monoclinic CaV₄O₈ (calcium vanadium oxide) (space group C2/m, #12) was studied in r2SCAN+SOC, where its magnetic anisotropy constant equals 0.0052 MJ/m³, its magnetic anisotropy energy equals 0.0013 meV per magnetic atom and its spin magnetisation equals 0.42 T.
Within r²SCAN, tetragonal intermetallic Ni₄Zn (space group I4/m, #87) is found to have a magnetisation of 0.46 T and a spin polarisation at Fermi level of -56 %.
rhombohedral FeRh₄Ge₂ (iron rhodium germanide) (space group R3̄m, #166) was studied in r²SCAN, where its bulk modulus equals 204 GPa.
Within r²SCAN, orthorhombic intermetallic NiCu₄Zn₃ (space group Immm, #71) is found to have a resistivity times mean free path along worst axis of 13.0 ×10⁻¹⁶ Ω m².
Within r2SCAN+U shifted to the HSE06 gap, monoclinic Li₄FeTaO₆ (lithium iron tantalum oxide) (space group C2, #5) is found to have an onset of direct absorption at 1 per μm of 3.97 eV, a calculated onset above band gap of 0.11 eV, an onset of direct absorption at 10 per μm of 4.76 eV, a direct absorption at 589 nm of 0.00 per μm and an efficiency of an ideal solar cell 0.5 μm thick by direct absorption of 0.0 %.
hexagonal Zr₃Ti₃GaSb₂ (zirconium titanium gallium antimonide) (space group P6̄2m, #189) was studied in r²SCAN, where its elastic constant (C11) equals 217 GPa, its elastic constant (C12) equals 79.6 GPa, its elastic constant (C13) equals 84.5 GPa, its elastic constant (C33) equals 179 GPa and its elastic constant (C44) equals 83.3 GPa.
Ti3O(PO4)3 (space group P21/m) was studied in r2SCAN+U, where its nearest neighbours (P–O) equals 1.51 Å and its nearest neighbours (Ti–O) equals 1.77 Å.
rhombohedral CaRhF₆ (calcium rhodium fluoride) (space group R3̄, #148) was studied in r²SCAN, where its bulk over shear modulus equals 1.19, its longitudinal sound speed equals 3.10 km/s, its transverse sound speed equals 1.95 km/s, its mean sound speed equals 2.14 km/s, its Debye temperature equals 261 K and its minimum lattice thermal conductivity equals 0.65 W/(m K).